Calculated properties

* [Ce(SO₄)(H₂O)₇]²⁺ + e⁻ ⇌ [Ce(SO₄)(H₂O)₇]⁺ couple (aq), ligand, in any protonation state: sulfate: PBE0-D3(BJ)/SMD//B3LYP-D4 with no outer waters and a literature proton hydration energy (remark: the same calculation in ωB97M-V/SMD missed its lab check; the method's mean absolute error on like measurements is 0.38 V) standard reduction potential vs SHE 2.19 V
* the aqueous half-reaction [Ru(C2H6O7P2)(H2O)4]⁺ + e⁻ ⇌ [Ru(C2H6O7P2)(H2O)4], ligand, in any protonation state: 1-hydroxyethane-1,1-diphosphonate: r²SCAN-D4/SMD//B3LYP-D4 with no outer waters and a literature proton hydration energy (remark: the same calculation in ωB97M-V/SMD missed its lab check; the method's mean absolute error on like measurements is 0.26 V) standard reduction potential vs SHE -0.17 V
* aqueous half-reaction [TiF(H₂O)₅]³⁺ + e⁻ → [TiF(H₂O)₅]²⁺: r²SCAN-D4/SMD//B3LYP-D4 with no outer waters and a literature proton hydration energy (remark: the same calculation in ωB97M-V/SMD missed its lab check; the method's mean absolute error on like measurements is 0.26 V) standard reduction potential vs SHE 1.23 V
* the aqueous half-reaction [As(C6H4O2)(OH)4]⁻ + 2 e⁻ ⇌ [AsO2(C6H4O2)]³⁻ + 2 H2O, ligand, in any protonation state: catecholate: PBE0-D3(BJ)/SMD//B3LYP-D4 with no outer waters and a literature proton hydration energy (remark: the same calculation in ωB97M-V/SMD missed its lab check; the method's mean absolute error on like measurements is 0.38 V) standard reduction potential vs SHE -0.93 V
* aqueous [TiCl₃(OH)(H₂O)₂]/[TiCl₃(H₂O)₃] couple, [TiCl₃(OH)(H₂O)₂] + H⁺ + e⁻ ⇌ [TiCl₃(H₂O)₃]: ωB97M-V/SMD//B3LYP-D4 with 12 explicit outer waters (remark: the method's mean absolute error on like measurements is 0.19 V) standard reduction potential vs SHE 0.33 V
* aqueous half-reaction [Ce(C2O4)(H2O)6]²⁺ + H2O + e⁻ ⇌ [Ce(C2O4)(H2O)7]⁺, ligand, in any protonation state: oxalate: ωB97M-V/SMD//B3LYP-D4 with 12 explicit outer waters (remark: the method's mean absolute error on like measurements is 0.19 V) standard reduction potential vs SHE 1.78 V
* [VOF(OH)(H₂O)₃]/[VF(OH)₃(H₂O)₂]⁻ couple in aqueous solution: r²SCAN-D4/SMD//B3LYP-D4 with 12 explicit outer waters (remark: the method's mean absolute error on like measurements is 0.30 V; a structure keeps a stray imaginary mode) standard reduction potential vs SHE -0.39 V
* [CeF₂(H₂O)₆]²⁺ + e⁻ ⇌ [CeF₂(H₂O)₆]⁺ couple (aq): r²SCAN-D4/SMD//B3LYP-D4 with 12 explicit outer waters (remark: the method's mean absolute error on like measurements is 0.30 V; Ce's f orbital was held fixed, which can move it by several kJ/mol) standard reduction potential vs SHE 0.76 V
* the aqueous half-reaction [Ru(NH3)5(H2O)2]⁴⁺ + e⁻ ⇌ [Ru(NH3)5(H2O)]³⁺ + H2O: r²SCAN-D4/SMD//B3LYP-D4 with 12 explicit outer waters (remark: the method's mean absolute error on like measurements is 0.30 V) standard reduction potential vs SHE 1.59 V
* single-electron reduction of the [Co(C₂O₄)(H₂O)₄]⁺ cation to its neutral form in water, ligand, in any protonation state: oxalate: r²SCAN-D4/SMD//B3LYP-D4 with no outer waters and a literature proton hydration energy (remark: the same calculation in ωB97M-V/SMD missed its lab check; the method's mean absolute error on like measurements is 0.26 V) standard reduction potential vs SHE 1.04 V
* aqueous [WOCl(OH)₂(H₂O)₂]/[WCl(OH)₃(H₂O)₂] couple, [WOCl(OH)₂(H₂O)₂] + H⁺ + e⁻ ⇌ [WCl(OH)₃(H₂O)₂]: LC-ωPBE-D3(BJ)/SMD//B3LYP-D4 with no outer waters (remark: the same calculation in ωB97M-V/SMD missed its lab check; the method's mean absolute error on like measurements is 0.44 V) standard reduction potential vs SHE -0.51 V
* the aqueous half-reaction [WOF5(OH)]²⁻ + e⁻ ⇌ [WOF5(OH)]³⁻: ωB97M-V/SMD//B3LYP-D4 with no outer waters and a literature proton hydration energy (remark: this method missed its lab check; the method's mean absolute error on like measurements is 0.49 V) standard reduction potential vs SHE -1.79 V
* the aqueous half-reaction [Cu(HO2)(H2O2)(O2)(H2O)] + H2O + e⁻ ⇌ [Cu(HO2)3(H2O)2]⁻, ligand, in any protonation state: peroxide: PBE0-D3(BJ)/SMD//B3LYP-D4 with 12 explicit outer waters (remark: the method's mean absolute error on like measurements is 0.19 V; a ligand is largely a radical, so the oxidation state is only formal; a species may have a lower form; a species often fell apart among outer waters) standard reduction potential vs SHE 0.80 V
* aqueous [TiOCl₃(H₂O)₂]⁻/[TiCl₃(OH)₂(H₂O)]²⁻ couple: LC-ωPBE-D3(BJ)/SMD//B3LYP-D4 with no outer waters and a literature proton hydration energy (remark: the same calculation in ωB97M-V/SMD missed its lab check; the method's mean absolute error on like measurements is 0.44 V) standard reduction potential vs SHE -0.65 V
* reduction of neutral [WF₄(OH)(H₂O)] to its monoanion [WF₄(OH)(H₂O)]⁻ in water: ωB97M-V/SMD//B3LYP-D4 with no outer waters and a literature proton hydration energy (remark: this method missed its lab check; the method's mean absolute error on like measurements is 0.49 V) standard reduction potential vs SHE -0.23 V
* aqueous half-reaction [Cu(C6H6NO6)(H2O)2]⁻ + e⁻ ⇌ [Cu(C6H6NO6)(H2O)]²⁻ + H2O, ligand, in any protonation state: nitrilotriacetate: r²SCAN-D4/SMD//B3LYP-D4 with 12 explicit outer waters (remark: the method's mean absolute error on like measurements is 0.30 V) standard reduction potential vs SHE -0.63 V
* electrode reaction [WO₂F₃(H₂O)]⁻ + H⁺ + e⁻ ⇄ [WOF₃(OH)(H₂O)]⁻ (aqueous): r²SCAN-D4/SMD//B3LYP-D4 with 12 explicit outer waters (remark: the method's mean absolute error on like measurements is 0.30 V) standard reduction potential vs SHE -0.71 V
* reduction [GeF₂(OH)₃]⁻ + 2 H⁺ + 2 e⁻ → [GeF₂(OH)]⁻ + 2 H₂O in aqueous solution: LC-ωPBE-D3(BJ)/SMD//B3LYP-D4 with no outer waters (remark: the same calculation in ωB97M-V/SMD missed its lab check; the method's mean absolute error on like measurements is 0.44 V) standard reduction potential vs SHE -0.23 V
* the aqueous half-reaction [Cu(C10H8N2)(H2O)4]²⁺ + e⁻ ⇌ [Cu(C10H8N2)(H2O)2]⁺ + 2 H2O, ligand, in any protonation state: 2,2′-bipyridine: r²SCAN-D4/SMD//B3LYP-D4 with 12 explicit outer waters (remark: the method's mean absolute error on like measurements is 0.30 V) standard reduction potential vs SHE -0.07 V